When a P4/mmm NbIr(110)/Fm-3m TiC(100) stack, fit 2 is calculated with r²SCAN+rVV10, the work of separation is 3.59 J/m², the shortest distance across is 2.10 Å and the contact potential is -0.136 eV.
We ran r²SCAN+rVV10 on a Fm-3m CoSi₂(111)/P-4m2 AlGaAs₂(112) [zincblende (110)] stack and found that its shortest distance across is 2.35 Å and its interface dipole is 0.835 eV.
When a Pm-3m TlCl(110)/Pm-3m BaSnO₃(100) heterostructure is calculated with r²SCAN+rVV10 with HSE06 band edges, the valence offset (film less substrate) is 1.04 eV and the conduction offset (film less substrate) is 0.724 eV.
When a P-3m1 TiTe₂(0001)/I222 Ag₂BaSnSe₄(001) stack is calculated with r²SCAN+rVV10, the shortest distance across is 3.06 Å and the interface dipole is 0.193 eV.
We ran r²SCAN+rVV10 on a P6/mmm VB₂(10-11)/R-3m Bi₂Te₂Se(0001) stack (remark: this method failed a lab check: work of separation) and found that its work of separation is 0.554 J/m².
When P4/nmm HfSiS(001) on P4₂/mnm ZnF₂(100) is calculated with r²SCAN+rVV10 with HSE06 band edges (remark: this method failed a lab check: a barrier's change between two metals on one substrate), the electron barrier is 0.325 eV and the hole barrier is 5.83 eV.
We ran r²SCAN+rVV10 with HSE06 band edges on Fm-3m Co2MnSi(110) on Pmc21 AlInN2(100) [wurtzite (11-20)] (remark: this method failed a lab check: a barrier's change between two metals on one substrate) and found that its electron barrier is 0.617 eV and its hole barrier is 1.90 eV.
We ran r²SCAN+rVV10 with HSE06 band edges on a Cmc2₁ Si₂N₂O(110)/Pnma Sr₂Ge(100) heterostructure and found that its valence offset (film less substrate) is -3.46 eV and its conduction offset (film less substrate) is 2.40 eV.
When an I4/mmm Sr₄As₂O(001)/P6₃/mmc WSe₂(0001) stack is calculated with r²SCAN+rVV10, the work of separation is 0.445 J/m², the shortest distance across is 3.19 Å and the interface dipole is -0.677 eV.
We ran r²SCAN+rVV10 with HSE06 band edges on an Ibam Ba₂ZnAs₂(010)/P4₂/mnm FeF₂(110) heterostructure and found that its valence offset (film less substrate) is 1.09 eV and its conduction offset (film less substrate) is -1.50 eV.
When an Im-3m Li(110)/Fm-3m Co₂FeGa(110) stack is calculated with r²SCAN+rVV10, the work of separation is 2.01 J/m², the shortest distance across is 2.40 Å and the contact potential is -1.48 eV.
We ran r²SCAN+rVV10 on a Pmmn CuTe(001)/F-43m ZnSe(110) stack (remark: this method failed a lab check: work of separation) and found that its work of separation is 0.265 J/m².